DFT results

transition-state theory on r2SCAN+rVV10 run on single cobalt adatom on Al(111) whose surface layer is a quarter Si (remark: not checked against measurements; the adatom is metastable, as it's lower once it enters or rearranges the surface; it's partly embedded in the top layer; the added element's arrangement is assumed; the prefactor is assumed, and may be tenfold off) finished: surface-diffusion hop rate per path, lowest-barrier direction, 25 °C = 1.3e-05 s⁻¹, surface-diffusion hop rate per path, lowest-barrier direction, 100 °C = 0.060 s⁻¹, surface-diffusion hop rate per path, lowest-barrier direction, 250 °C = 930 s⁻¹, surface-diffusion hop rate per path, lowest-barrier direction, 400 °C = 210000 s⁻¹
transition-state theory on RPBE with r2SCAN+rVV10's prefactor run on a single Ni adatom on Ru(0001) under 1.5% of biaxial tension (remark: not checked against measurements) finished: surface-diffusion hop rate per path, lowest-barrier direction, 25 °C = 6e+07 s⁻¹, surface-diffusion hop rate per path, lowest-barrier direction, 100 °C = 5.5e+08 s⁻¹, surface-diffusion hop rate per path, lowest-barrier direction, 250 °C = 7e+09 s⁻¹, surface-diffusion hop rate per path, lowest-barrier direction, 400 °C = 2.9e+10 s⁻¹
transition-state theory on PBEsol with r2SCAN+rVV10's prefactor run on Pb adatom on Au(111) (remark: the same calculation in r2SCAN+rVV10 missed its lab check on barriers) finished: surface-diffusion hop rate per path, lowest-barrier direction, 25 °C = 1.9e+10 s⁻¹, surface-diffusion hop rate per path, lowest-barrier direction, 100 °C = 4.3e+10 s⁻¹
transition-state theory on RPBE run on a single Zn adatom on TiN(111), with a full layer of O in the places of the next N (remark: the same calculation in r2SCAN+rVV10 missed its lab check on barriers; the search for paths was incomplete; an idealized termination; the prefactor is assumed, and may be tenfold off; only a scale, as the barrier is under 3 kT) finished: surface-diffusion hop rate per path, lowest-barrier direction, 25 °C = 6e+12 s⁻¹, surface-diffusion hop rate per path, lowest-barrier direction, 100 °C = 7.5e+12 s⁻¹, surface-diffusion hop rate per path, lowest-barrier direction, 250 °C = 1.1e+13 s⁻¹, surface-diffusion hop rate per path, lowest-barrier direction, 400 °C = 1.4e+13 s⁻¹
transition-state theory on RPBE with r2SCAN+rVV10's prefactor run on Cl adatom on Ta(100) (remark: the same calculation in r2SCAN+rVV10 missed its lab check on barriers) finished: surface-diffusion hop rate per path, lowest-barrier direction, 25 °C = 4.7e+10 s⁻¹, surface-diffusion hop rate per path, lowest-barrier direction, 100 °C = 1.2e+11 s⁻¹
transition-state theory on rev-vdW-DF2 with r2SCAN+rVV10's prefactor run on single N adatom on clean NiSi(010) (Pnma setting with b as the shortest axis) (remark: the same calculation in r2SCAN+rVV10 missed its lab check on barriers; probably depends on the cell's size; the thin slab distorts; the surface is metastable, as it has a lower form) finished: surface-diffusion hop rate per path, lowest-barrier direction, 25 °C = 3.9e-14 s⁻¹, surface-diffusion hop rate per path, lowest-barrier direction, 100 °C = 8.1e-09 s⁻¹, surface-diffusion hop rate per path, lowest-barrier direction, 250 °C = 0.0096 s⁻¹, surface-diffusion hop rate per path, lowest-barrier direction, 400 °C = 22 s⁻¹
transition-state theory on r2SCAN+rVV10 run on one Ni adatom on Si(111):F (one F on each surface Si) (remark: this method missed its lab check on barriers; it lies within the top layers, so is no ordinary adatom; the saddle lies beneath the surface; an idealized termination) finished: surface-diffusion hop rate per path, lowest-barrier direction, 25 °C = 4.6e+08 s⁻¹, surface-diffusion hop rate per path, lowest-barrier direction, 100 °C = 2.9e+09 s⁻¹, surface-diffusion hop rate per path, lowest-barrier direction, 250 °C = 2.5e+10 s⁻¹, surface-diffusion hop rate per path, lowest-barrier direction, 400 °C = 8.1e+10 s⁻¹
transition-state theory on RPBE with r2SCAN+rVV10's prefactor run on a single Ag adatom on Cu(110) under 3% of biaxial compression (remark: not checked against measurements) finished: surface-diffusion hop rate per path, lowest-barrier direction, 25 °C = 2.1e+08 s⁻¹, surface-diffusion hop rate per path, lowest-barrier direction, 100 °C = 1.3e+09 s⁻¹, surface-diffusion hop rate per path, lowest-barrier direction, 250 °C = 1e+10 s⁻¹, surface-diffusion hop rate per path, lowest-barrier direction, 400 °C = 3.2e+10 s⁻¹
transition-state theory on rev-vdW-DF2 with r2SCAN+rVV10's prefactor run on a single Mg adatom on monolayer 1T-PtSe2 (remark: the same calculation in r2SCAN+rVV10 missed its lab check on barriers) finished: surface-diffusion hop rate per path, lowest-barrier direction, 25 °C = 1.9e+09 s⁻¹, surface-diffusion hop rate per path, lowest-barrier direction, 100 °C = 9.8e+09 s⁻¹, surface-diffusion hop rate per path, lowest-barrier direction, 250 °C = 6.3e+10 s⁻¹, surface-diffusion hop rate per path, lowest-barrier direction, 400 °C = 1.8e+11 s⁻¹
transition-state theory on PBEsol run on a single Ag adatom on Rh(111) under 3% of biaxial tension (remark: not checked against measurements) finished: surface-diffusion hop rate per path, lowest-barrier direction, 25 °C = 2.7e+10 s⁻¹, surface-diffusion hop rate per path, lowest-barrier direction, 100 °C = 5.9e+10 s⁻¹
transition-state theory on RPBE with r2SCAN+rVV10's prefactor run on a single Ni adatom on W(110) under 1.5% of biaxial compression (remark: not checked against measurements) finished: surface-diffusion hop rate per path, lowest-barrier direction, 25 °C = 30000 s⁻¹, surface-diffusion hop rate per path, lowest-barrier direction, 100 °C = 1e+06 s⁻¹, surface-diffusion hop rate per path, lowest-barrier direction, 250 °C = 5.5e+07 s⁻¹, surface-diffusion hop rate per path, lowest-barrier direction, 400 °C = 5.1e+08 s⁻¹
transition-state theory on r2SCAN+rVV10 with PBEsol's prefactor run on P adatom on Ti(0001) (remark: this method missed its lab check on barriers) finished: surface-diffusion hop rate per path, lowest-barrier direction, 25 °C = 4.4e+08 s⁻¹, surface-diffusion hop rate per path, lowest-barrier direction, 100 °C = 3.1e+09 s⁻¹, surface-diffusion hop rate per path, lowest-barrier direction, 250 °C = 2.8e+10 s⁻¹, surface-diffusion hop rate per path, lowest-barrier direction, 400 °C = 9.6e+10 s⁻¹
transition-state theory on r2SCAN+rVV10 with RPBE's prefactor run on Sb adatom on Ni(100) (remark: this method missed its lab check on barriers) finished: surface-diffusion hop rate per path, lowest-barrier direction, 25 °C = 0.065 s⁻¹, surface-diffusion hop rate per path, lowest-barrier direction, 100 °C = 35 s⁻¹, surface-diffusion hop rate per path, lowest-barrier direction, 250 °C = 45000 s⁻¹, surface-diffusion hop rate per path, lowest-barrier direction, 400 °C = 2.4e+06 s⁻¹
transition-state theory on r2SCAN+rVV10 with PBEsol's prefactor run on isolated Mo adatom on Pt(111) under 3% biaxial tensile strain (remark: not checked against measurements; the slab's magnetism may be an artefact) finished: surface-diffusion hop rate per path, lowest-barrier direction, 25 °C = 37 s⁻¹, surface-diffusion hop rate per path, lowest-barrier direction, 100 °C = 6500 s⁻¹, surface-diffusion hop rate per path, lowest-barrier direction, 250 °C = 2.3e+06 s⁻¹, surface-diffusion hop rate per path, lowest-barrier direction, 400 °C = 6.2e+07 s⁻¹
transition-state theory on r2SCAN+rVV10 with PBEsol's prefactor run on Zr adatom on Pd(111) (remark: this method missed its lab check on barriers; the program warned about an electronic state; the slab's magnetism may be an artefact; only a scale, as the barrier is under 3 kT) finished: surface-diffusion hop rate per path, lowest-barrier direction, 250 °C = 2e+11 s⁻¹, surface-diffusion hop rate per path, lowest-barrier direction, 400 °C = 3.6e+11 s⁻¹
transition-state theory on PBEsol run on individual osmium adatom on the surface of monolayer 1T-HfS2 (remark: the same calculation in r2SCAN+rVV10 missed its lab check on barriers; assumes that the spin changes freely along the path; the prefactor is assumed, and may be tenfold off) finished: surface-diffusion hop rate per path, lowest-barrier direction, 25 °C = 170 s⁻¹, surface-diffusion hop rate per path, lowest-barrier direction, 100 °C = 28000 s⁻¹, surface-diffusion hop rate per path, lowest-barrier direction, 250 °C = 1e+07 s⁻¹, surface-diffusion hop rate per path, lowest-barrier direction, 400 °C = 2.9e+08 s⁻¹
transition-state theory on rev-vdW-DF2 with r2SCAN+rVV10's prefactor run on a single In adatom on bare Ge(100), with buckled dimers (p(2×2)) (remark: the same calculation in r2SCAN+rVV10 missed its lab check on barriers; the search for paths was incomplete; the prefactor is assumed, and may be tenfold off) finished: surface-diffusion hop rate per path, lowest-barrier direction, 25 °C = 1.2e+08 s⁻¹, surface-diffusion hop rate per path, lowest-barrier direction, 100 °C = 8.7e+08 s⁻¹, surface-diffusion hop rate per path, lowest-barrier direction, 250 °C = 8.4e+09 s⁻¹, surface-diffusion hop rate per path, lowest-barrier direction, 400 °C = 3e+10 s⁻¹
transition-state theory on RPBE with PBEsol's prefactor run on a single Ni adatom on Zr(0001) (remark: the same calculation in r2SCAN+rVV10 missed its lab check on barriers; the adatom is metastable, as it's lower once it enters or rearranges the surface; the program warned about an electronic state; the slab's magnetism may be an artefact) finished: surface-diffusion hop rate per path, lowest-barrier direction, 25 °C = 1.9e+09 s⁻¹, surface-diffusion hop rate per path, lowest-barrier direction, 100 °C = 8.6e+09 s⁻¹, surface-diffusion hop rate per path, lowest-barrier direction, 250 °C = 4.9e+10 s⁻¹, surface-diffusion hop rate per path, lowest-barrier direction, 400 °C = 1.3e+11 s⁻¹
transition-state theory on RPBE with r2SCAN+rVV10's prefactor run on single Co atom adsorbed on a pseudomorphic Nb bilayer on Mo(110) (remark: not checked against measurements; functionals disagree on its spin; the added element's arrangement is assumed) finished: surface-diffusion hop rate per path, lowest-barrier direction, 25 °C = 2.1e+06 s⁻¹, surface-diffusion hop rate per path, lowest-barrier direction, 100 °C = 3.1e+07 s⁻¹, surface-diffusion hop rate per path, lowest-barrier direction, 250 °C = 6.7e+08 s⁻¹, surface-diffusion hop rate per path, lowest-barrier direction, 400 °C = 3.7e+09 s⁻¹
transition-state theory on RPBE with rev-vdW-DF2's prefactor run on single Sb_ad on clean W2N(001) (β-Mo2N type, tetragonal) (remark: the same calculation in r2SCAN+rVV10 missed its lab check on barriers; the surface is metastable, as it has a lower form) finished: surface-diffusion hop rate per path, lowest-barrier direction, 25 °C = 2.3e-16 s⁻¹, surface-diffusion hop rate per path, lowest-barrier direction, 100 °C = 1.1e-10 s⁻¹, surface-diffusion hop rate per path, lowest-barrier direction, 250 °C = 0.00033 s⁻¹, surface-diffusion hop rate per path, lowest-barrier direction, 400 °C = 1.3 s⁻¹
transition-state theory on HSE06//r2SCAN+rVV10 with r2SCAN+rVV10's prefactor run on single Bi adatom on clean α-Al2O3(0001) (remark: the same calculation in r2SCAN+rVV10 missed its lab check on barriers) finished: surface-diffusion hop rate per path, lowest-barrier direction, 25 °C = 81000 s⁻¹, surface-diffusion hop rate per path, lowest-barrier direction, 100 °C = 2.2e+06 s⁻¹, surface-diffusion hop rate per path, lowest-barrier direction, 250 °C = 9.5e+07 s⁻¹, surface-diffusion hop rate per path, lowest-barrier direction, 400 °C = 7.6e+08 s⁻¹
transition-state theory on rev-vdW-DF2 with r2SCAN+rVV10's prefactor run on a single Cu adatom on monolayer 1T-PtS2 (remark: the same calculation in r2SCAN+rVV10 missed its lab check on barriers) finished: surface-diffusion hop rate per path, lowest-barrier direction, 25 °C = 1.1e+09 s⁻¹, surface-diffusion hop rate per path, lowest-barrier direction, 100 °C = 5e+09 s⁻¹, surface-diffusion hop rate per path, lowest-barrier direction, 250 °C = 2.8e+10 s⁻¹, surface-diffusion hop rate per path, lowest-barrier direction, 400 °C = 7.3e+10 s⁻¹
transition-state theory on r2SCAN+rVV10 run on Au/Ag(111) (single adatom, 1.5% biaxial compression) (remark: not checked against measurements; only a scale, as the barrier is under 3 kT) finished: surface-diffusion hop rate per path, lowest-barrier direction, 25 °C = 7.5e+10 s⁻¹, surface-diffusion hop rate per path, lowest-barrier direction, 100 °C = 1.3e+11 s⁻¹, surface-diffusion hop rate per path, lowest-barrier direction, 250 °C = 2.4e+11 s⁻¹, surface-diffusion hop rate per path, lowest-barrier direction, 400 °C = 3.4e+11 s⁻¹
transition-state theory on r2SCAN+rVV10 run on P adatom on Re(0001) (remark: this method missed its lab check on barriers) finished: surface-diffusion hop rate per path, lowest-barrier direction, 25 °C = 1.4e+09 s⁻¹, surface-diffusion hop rate per path, lowest-barrier direction, 100 °C = 7e+09 s⁻¹, surface-diffusion hop rate per path, lowest-barrier direction, 250 °C = 4.4e+10 s⁻¹, surface-diffusion hop rate per path, lowest-barrier direction, 400 °C = 1.2e+11 s⁻¹
transition-state theory on HSE06//r2SCAN+rVV10 run on isolated Mg adatom on the bare GaN(10-10) surface (remark: the same calculation in r2SCAN+rVV10 missed its lab check on barriers; the adatom is metastable, as it's lower once it enters or rearranges the surface; the prefactor is assumed, and may be tenfold off) finished: surface-diffusion hop rate per path, lowest-barrier direction, 25 °C = 1.3e+06 s⁻¹, surface-diffusion hop rate per path, lowest-barrier direction, 100 °C = 3.5e+07 s⁻¹, surface-diffusion hop rate per path, lowest-barrier direction, 250 °C = 1.7e+09 s⁻¹, surface-diffusion hop rate per path, lowest-barrier direction, 400 °C = 1.5e+10 s⁻¹
transition-state theory on rev-vdW-DF2 with r2SCAN+rVV10's prefactor run on single Pd adatom on bare CoSi2(111), ending in a Si-Co-Si trilayer (remark: the same calculation in r2SCAN+rVV10 missed its lab check on barriers) finished: surface-diffusion hop rate per path, lowest-barrier direction, 25 °C = 6.2e-05 s⁻¹, surface-diffusion hop rate per path, lowest-barrier direction, 100 °C = 0.16 s⁻¹, surface-diffusion hop rate per path, lowest-barrier direction, 250 °C = 1200 s⁻¹, surface-diffusion hop rate per path, lowest-barrier direction, 400 °C = 170000 s⁻¹
transition-state theory on HSE06//r2SCAN+rVV10 with r2SCAN+rVV10's prefactor run on a single Pt adatom on bare monoclinic HfO2(-111) (remark: the same calculation in r2SCAN+rVV10 missed its lab check on barriers; the adatom is metastable, as it's lower once it enters or rearranges the surface) finished: surface-diffusion hop rate per path, lowest-barrier direction, 25 °C = 0.0022 s⁻¹, surface-diffusion hop rate per path, lowest-barrier direction, 100 °C = 2.9 s⁻¹, surface-diffusion hop rate per path, lowest-barrier direction, 250 °C = 10000 s⁻¹, surface-diffusion hop rate per path, lowest-barrier direction, 400 °C = 980000 s⁻¹
transition-state theory on RPBE with r2SCAN+rVV10's prefactor run on S adatom on Mg(0001) (remark: the same calculation in r2SCAN+rVV10 missed its lab check on barriers) finished: surface-diffusion hop rate per path, lowest-barrier direction, 25 °C = 1.1e+08 s⁻¹, surface-diffusion hop rate per path, lowest-barrier direction, 100 °C = 9.8e+08 s⁻¹, surface-diffusion hop rate per path, lowest-barrier direction, 250 °C = 1.2e+10 s⁻¹, surface-diffusion hop rate per path, lowest-barrier direction, 400 °C = 4.6e+10 s⁻¹
transition-state theory on PBEsol run on single In adatom on diamond(111) with one H on each top C atom (remark: the same calculation in r2SCAN+rVV10 missed its lab check on barriers; a barrier under about 0.01 eV isn't resolved; the prefactor is assumed, and may be tenfold off; only a scale, as the barrier is under 3 kT) finished: surface-diffusion hop rate per path, lowest-barrier direction, 25 °C = 4.9e+12 s⁻¹, surface-diffusion hop rate per path, lowest-barrier direction, 100 °C = 6.5e+12 s⁻¹, surface-diffusion hop rate per path, lowest-barrier direction, 250 °C = 9.5e+12 s⁻¹, surface-diffusion hop rate per path, lowest-barrier direction, 400 °C = 1.3e+13 s⁻¹
transition-state theory on r2SCAN+rVV10 run on Pd monomer on monolayer MoSe2 (remark: this method missed its lab check on barriers) finished: surface-diffusion hop rate per path, lowest-barrier direction, 25 °C = 340000 s⁻¹, surface-diffusion hop rate per path, lowest-barrier direction, 100 °C = 9.3e+06 s⁻¹, surface-diffusion hop rate per path, lowest-barrier direction, 250 °C = 4e+08 s⁻¹, surface-diffusion hop rate per path, lowest-barrier direction, 400 °C = 3.2e+09 s⁻¹
transition-state theory on RPBE with PBEsol's prefactor run on Ta adatom on Hf(0001) (remark: the same calculation in r2SCAN+rVV10 missed its lab check on barriers; the slab's magnetism may be an artefact; only a scale, as the barrier is under 3 kT) finished: surface-diffusion hop rate per path, lowest-barrier direction, 25 °C = 3.7e+11 s⁻¹, surface-diffusion hop rate per path, lowest-barrier direction, 100 °C = 4.8e+11 s⁻¹, surface-diffusion hop rate per path, lowest-barrier direction, 250 °C = 6.4e+11 s⁻¹, surface-diffusion hop rate per path, lowest-barrier direction, 400 °C = 7.6e+11 s⁻¹